Simulation summary

crystal  space group  case  method  remark  result
a-Al₂O₃ slab with 7.2 surface OH per nm²  -  methoxo(methyl)bis(methylcyclopentadienyl)hafnium adsorbed, 10 Pa gas pressure, 2.22 nm² cell  transition-state theory on rev-vdW-DF2//r2SCAN+rVV10  not checked against measurements; includes a rearrangement of the surface; one patch of a glass that a learned potential made; the slab has a lower form  log₁₀ of the equilibrium fractional surface coverage of the undissociated molecule at 250 °C, reactions excluded -8.8
cluster of 5 Ru atoms on the clean Ta termination of θ-TaN(0001)  -  unreacted with the surface  PBEsol  the same calculation in r2SCAN+rVV10 missed its lab check; a larger cell may hold a lower, longer shape  energy of the heaped or upright form less the flat-lying form 3.28 eV
atomic F adsorbed on Mo(110) precovered with 7.1 F per nm²  -  1.12 nm² cell  r2SCAN+rVV10//rev-vdW-DF2  the same calculation in rev-vdW-DF2 missed its lab check on clean surfaces; the layer rearranges into a higher form than its reference, and a lower one may exist  adsorbate binding energy (negative = attractive) -4.94 eV; E_ads − E_ads(clean surface), positive if weaker 0.20 eV
non-crystalline In-Zn oxide of metal composition In:Zn = 1:3  -  O atom (bonded to 1 In and 3 Zn; 3.36 Å from the defect) at an O vacancy (charge +2; the missing O was bonded to 3 In and 1 Zn; nearest metals In at 2.0 Å, In at 2.2 Å, In at 2.6 Å, Zn at 2.8 Å and Zn at 2.9 Å)  HSE06 on r2SCAN geometries  such values missed their lab check; a learned potential made the glass; includes a lasting rearrangement of the glass  nuclear quadrupole coupling constant C_Q of ¹⁷O -3.14 MHz
hydroxyl-covered wurtzite-type ZnO(0001) bearing 5.6 bridge-bonded OH groups per square nanometer  -  surface O atom (bonded to H and Zn, and to Zn of the adsorbate; accepting an H bond from O; 0.6 Å above the adsorbate-free surface's top heavy atom) beside the adsorbed product of the step O-ZnEt* + O3 → O-Zn(CH2CH2-OOOH)* (earlier: ZnEt2 binds at O-H and loses Et as C2H6), adsorption density 0.92 nm⁻²  r2SCAN ΔSCF on r2SCAN+rVV10 geometries  its lab check passed, but had no case like this; the slab has an unscreened polarization field; the product may have lower forms  final-state term of ΔEB(O 1s) relative to the substrate peak 1.08 eV
Ru adatom on free-standing 1L 1H-WS₂ with a V_W + 3V_S defect complex of adjacent sites, cut from the upper face  -  -  RPBE on r2SCAN+rVV10 geometries  the same calculation in r2SCAN+rVV10 missed its lab check  binding energy at the most stable site, relative to the free atom (positive = bound) 6.89 eV; relative energy of the deepest site (zero: adatom on pristine sheet) -4.96 eV
reaction H2O* + O* → 2 OH* on Al-terminated γ-TiAl(110)  -  -  RPBE//rev-vdW-DF2  not checked against measurements  reaction energy with each species adsorbed separately 0.01 eV
gas-phase reaction RuCpEt(CO)2 + H2O → RuEt(OH)(CO)2 + CpH  -  -  transition-state theory on ωB97M-V//PBE0-D3(BJ)  not checked against measurements; the saddle lies below the separated products; the barrier from the reactants' complex may be much higher  log10(k_obs/s⁻¹) under pseudo-first-order conditions, 100 Pa co-reactant, 200 °C -14.1; log10(k_obs/s⁻¹) under pseudo-first-order conditions, 100 Pa co-reactant, 300 °C -11.3; log10(k_obs/s⁻¹) under pseudo-first-order conditions, 100 Pa co-reactant, 400 °C -9.2
monoclinic P21/c ZrO₂ with 3.12% anion-site N doping and 1.56% of O sites vacant for charge compensation  -  lattice-matched to the (001) plane of the polar phase at +2% biaxial strain, in its own lowest-energy orientation, Zr₃₂O₆₁N₂ supercell  r2SCAN+rVV10  -  mean atomic charge of Zr from Bader analysis 2.67 e; mean atomic charge of N from Bader analysis -1.71 e; mean atomic charge of O from Bader analysis -1.34 e
non-crystalline In–Ga–Zn oxide with [In]:[Ga]:[Zn] = 2:1:2  -  O atom (neighbours Ga at 1.83 Å (which has 4 O), Zn at 1.93 Å (3 O), In at 2.16 Å (6 O); 3.09 Å from the defect) at an O vacancy holding one H (charge -1; as H on metal; the missing O was bonded to 2 In, 1 Ga and 1 Zn; nearest metals Zn at 1.9 Å, In at 2.0 Å, In at 2.5 Å, Ga at 2.6 Å and Zn at 3.2 Å)  LAK ΔSCF on r2SCAN geometries  not checked against measurements; a learned potential made the glass; metals trap two of the electrons, and in HSE06 such forms are almost never as stable as charge +1; without the cell's charged background, about 0.2 eV higher per unit of positive charge  O 1s chemical shift in binding energy, referenced to the average of all O sites in the defect-free film 0.08 eV
β-Si₃N₄ (0001) surface with NH₂ and NH densities of 6.0 and 6.0 nm⁻², respectively  -  reaction N-SiH(NMe2)2* + H → N-SiH(NMe2)(NMeCH2)* + H2 (hydrogen abstraction by a radical; following N-H* + SiH(NMe2)3 → N-SiH(NMe2)2* + HNMe2; the grafted Si is bonded to one NH of the surface), lateral cell area of 1.50 nm²  HSE06-D3(BJ)//r2SCAN+rVV10  not checked against measurements  energy barrier measured from the adsorbed state 0.01 eV; transition state energy with respect to the isolated reactants 0.06 eV; energy barrier of the reverse surface reaction, from adsorbed products 0.55 eV; overall energy barrier including desorption (largest rise from any state to a later one) 0.06 eV
dissociation of adsorbed AlF₃ into adsorbed AlF₂ and F on the Al/Co-terminated CoAl(110) surface  -  -  RPBE//rev-vdW-DF2  -  intrinsic activation energy of the surface step, from the adsorbed reactant 0.70 eV; saddle-point energy with respect to the gaseous reactant -0.50 eV
bare Al(111)  -  In atom (in C2H6In; bonded to 2 C, and to 2 Al of the surface) of reacted InMe3 (split into C2H6In (on Al) and CH3 (on Al)), coverage 0.91 per nm²  RPBE ΔSCF on r2SCAN+rVV10 geometries  its lab check passed, but had no case like this; its calibration, in a metal, may not carry over; other products may be lower  EB(In 3d5/2) (EF = 0, calibrated to one experimental line) 443.81 eV
non-crystalline Ga-Zn oxide of metal composition Ga:Zn = 1:5  -  O atom (bonded to 1 Ga and 2 Zn at 1.83 to 1.94 Å), non-defective cell, melt-quench realization 1  HSE06 on r2SCAN geometries  such values missed their lab check; a learned potential made the glass  nuclear quadrupole coupling constant C_Q of ¹⁷O 5.46 MHz
non-crystalline In–Ga–Zn oxide with [In]:[Ga]:[Zn] = 1:2:1  -  O atom (bonded to 4 Zn; 2.70 Å from the defect) at interstitial H (charge -1; as a hydroxyl; nearest metals Zn at 2.4 Å, Ga at 2.5 Å, Zn at 2.6 Å, Ga at 2.7 Å and Zn at 2.7 Å)  r²SCAN  not checked against measurements; a learned potential made the glass; it may ionize in a larger cell; metals trap two of the electrons, and in HSE06 such forms are almost never as stable as charge +1; without the cell's charged background, about 0.2 eV higher per unit of positive charge; with the core hole its sign may differ  initial-state contribution to the O 1s binding energy shift from the average over O atoms in the defect-free film -0.08 eV; initial-state O 1s core-level shift (CLS) from the same atom's binding energy in the pristine structure -0.19 eV
(201)-oriented TiSi surface  #62  outer planes as cut: Si/TiSi/Ti/Ti at depths of 0.0/0.6/1.2/1.3 Å, axes: 6.5 × 3.6 × 5.0 Å  RPBE//rev-vdW-DF2  not checked against measurements  electron work function 4.22 eV
the reaction CH3C(CH3)N* → CH3C(CH2)N* + H* on Ni/Si-terminated NiSi(111)  -  -  rev-vdW-DF2  -  carbon-hydrogen distance in the activated complex (bond being broken) 1.54 Å; magnitude of the imaginary vibrational wavenumber at the saddle point, slab kept rigid 1055 cm^-1; net Bader charge of the adsorbate at the transition state -1.38 e; ZPVE correction to the forward barrier height -0.16 eV
non-crystalline In-Ga oxide of metal composition In:Ga = 3:1  -  In atom (with a share of the trapped electrons; neighbours O at 2.14, 2.17, 2.19 and 2.22 Å; nearest metal In at 2.71 Å; 3.7 Å from the defect) at an O vacancy holding one H (charge -1; as H on metal; the missing O was bonded to 2 In and 2 Ga; nearest metals Ga at 2.0 Å, In at 2.2 Å, In at 2.4 Å, Ga at 2.5 Å and Ga at 3.3 Å)  LAK ΔSCF on r2SCAN geometries  not checked against measurements; a learned potential made the glass; it may ionize in a larger cell; metals trap two of the electrons, and in HSE06 such forms are almost never as stable as charge +1; includes a lasting rearrangement of the glass; without the cell's charged background, about 0.2 eV higher per unit of positive charge  In 3d chemical shift in binding energy, referenced to the average of all In sites in the defect-free film -0.59 eV
tetragonal (P42/nmc) Hf₀.₅Zr₀.₅O₂ with uncompensated O vacancies on 4.69% of the O sites  -  zero pressure, one Hf₁₆Zr₁₆O₆₁ SQS  HSE06  not checked against measurements  average high-frequency dielectric constant ε∞ 5.20
single Ta atom adsorbed on Ir(111)  -  unreacted with the surface  r2SCAN+rVV10  this method missed its lab check  binding energy relative to the free atom (positive = bound) 8.33 eV
bromine–antimony neutral-atom pair in isolation  -  lowest electronic state found, relative to the separated-atom limit  scalar-relativistic LDA  not checked against measurements  interaction energy at a separation of 0.3 Å 10540.0 eV; interaction energy at a separation of 0.35 Å 7170.4 eV; interaction energy at a separation of 0.4 Å 5039.9 eV; interaction energy at a separation of 0.45 Å 3548.3 eV; interaction energy at a separation of 0.5 Å 2575.6 eV; interaction energy at a separation of 0.6 Å 1466.4 eV
a-HfO₂ slab with 6.7 surface OH per nm²  -  reaction Si(nPr)(OMe)3 → Si(nPr)(OMe)2* + OMe* (with further changes of bonds; Si(nPr)(OMe)3 = trimethoxy(propyl)silane), slab cell with a surface area of 1.19 nm²  r2SCAN+rVV10  one patch of a glass that a learned potential made  dTS(Si–O) of the bond formed in the reaction 1.81 Å; dTS(O–Hf) of the bond formed in the reaction 2.10 Å; dTS(Si–O) of the bond cleaved in the reaction 2.52 Å; lower bound on the saddle-point imaginary frequency 43 cm^-1
F on O's site in amorphous In-Ga-Zn oxide (In:Ga:Zn = 1:1:4)  -  mean over sites, Fermi level at the conduction band minimum, against ½F2 and ½O2  HISS  a learned potential made the glass; not checked against measurements; some of its traps are shallow in r2SCAN, and may ionise in a larger cell  formation energy in charge state -1 0.54 eV
monoclinic ZrO₂  #14  Si–H complex (Si(Zr)–Hᵢ), charge +1, C1 symmetry, atom: the defect's H, with 1 O as neighbours  r²SCAN  -  highest single-atom vibrational wavenumber with all other atoms frozen 3167 cm^-1; Einstein wavenumber along the intermediate principal axis (all other atoms fixed) 1057 cm^-1; Einstein-oscillator wavenumber ν̃_E for one atom vibrating along its axis of smallest force constant in an otherwise rigid lattice 797 cm^-1